non-crystalline Si3N4 with 4.3 surface NH2 and 4.3 surface NH per square nanometer, reaction N-H* + Ru(tmm)(CO)3 → N-Ru(CO)3(tmm·H)* (Ru(tmm)(CO)3 = tricarbonyl(trimethylenemethane)ruthenium) at a full inhibitor layer of benzenethiol (bound by PhSH + NH2* → C6H5S* + NH3; 3.4 per nm²), less one molecule per cell,, in-plane cell area 1.16 nm² by ωB97M-V//r2SCAN+rVV10 (remark: not checked against measurements; its edge-sharing tetrahedra may be unusually reactive; one patch of a glass that a learned potential made; the slab has a lower form) -> apparent activation energy relative to the separated reactants 1.06 eV, transition-state energy relative to the adsorbed state 1.67 eV, ETS(inhibited) − ETS(uninhibited), each at its best site 0.51 eV, ΔE_rxn (separated reactants → adsorbed products) 0.03 eV
clean (0001) surface of ruthenium, reaction [C2H3O2]* + HfI4 → I* + [C2H3O2]HfI3* at a full inhibitor layer of acetic acid (bound by AcOH → C2H3O2* + ½ H2; 7.6 per nm²), in-plane cell area 1.57 nm² by optB88-vdW//r2SCAN+rVV10 (remark: not checked against measurements) -> apparent activation energy relative to the separated reactants 1.28 eV, transition-state energy relative to the adsorbed state 1.90 eV
amorphous Al2O3 with 7.2 OH/nm², reaction O-H* + Ru(EtCp)2 → O-Ru(EtCp)* + EtCpH (Ru(EtCp)2 = bis(ethylcyclopentadienyl)ruthenium) at a full inhibitor layer of bis(dimethylamino)dimethylsilane (bound by SiMe2(NMe2)2 + H* → SiC4H12N* + C2H7N; 1.8 per nm²), in-plane cell area 1.11 nm² by HSE06-D3(BJ)//r2SCAN+rVV10 (remark: not checked against measurements; one patch of a glass that a learned potential made; the slab has a lower form) -> apparent activation energy relative to the separated reactants 2.98 eV, transition-state energy relative to the adsorbed state 3.75 eV, ETS(inhibited) − ETS(uninhibited), each at its best site 2.03 eV, ΔE_rxn (separated reactants → adsorbed products) 2.63 eV, energy of the separated products relative to the separated reactants 3.15 eV
amorphous SiO2 with 4.1 OH/nm², reaction O-H* + Mo(NtBu)2(NMe2)2 → O-Mo(NtBu)2(NMe2)* + HNMe2 (Mo(NtBu)2(NMe2)2 = bis(tert-butylimido)bis(dimethylamido)molybdenum) at a full inhibitor layer of acetic acid (bound by AcOH + OH* → C2H3O2* + H2O; 3.4 per nm²), less one molecule per cell,, in-plane cell area 1.45 nm² by rev-vdW-DF2//r2SCAN+rVV10 (remark: not checked against measurements; an unconfirmed saddle; one patch of a glass that a learned potential made; the slab has a lower form) -> apparent activation energy relative to the separated reactants -0.76 eV, transition-state energy relative to the adsorbed state 0.05 eV
clean (110) surface of tungsten, reaction [C2H3O2]* + MoF6 → F* + [C2H3O2]MoF5* at a full inhibitor layer of acetic acid (bound by AcOH → C2H3O2* + ½ H2; 7.4 per nm²), less one molecule per cell,, in-plane cell area 1.48 nm² by rev-vdW-DF2//r2SCAN+rVV10 (remark: not checked against measurements; from a constrained structure, not a true saddle; its electronic state is in doubt) -> apparent activation energy relative to the separated reactants 1.58 eV